DFT results

Within r²SCAN, neutral antisite In on the Al sublattice (site 3 of 3) in monoclinic Al3 As5 In2 (space group Cm, monoclinic) (30-atom host supercell, chemical potentials taken from the elemental phases) is found to have a ΔEf of 0.52 eV.
Within r²SCAN, a neutral Te vacancy (site 1 of 3) in TaW3Se5Te3 (space group P3m1) (48-atom cell, from the pure elements) (remark: doubtful: it includes the strain energy of another functional's geometry) is found to have a ΔEf of 2.34 eV.
Within HSE, neutral antisite Sn on the Te sublattice (next to 1 Sn and 2 Zr) in orthorhombic Sn1 Te4 Zr1 (space group Imma, orthorhombic) (24-atom host supercell, chemical potentials taken from the elemental phases) (remark: doubtful: it includes the strain energy of another functional's geometry) is found to have a ΔEf of 0.56 eV.
Within rev-vdW-DF2, a neutral missing S atom in trigonal Hf3 S1 Se3 Te2 (space group P3m1, trigonal) (36-atom host supercell, chemical potentials taken from the elemental phases) (remark: doubtful: it includes the strain energy of another functional's geometry) is found to have a ΔEf of 4.78 eV.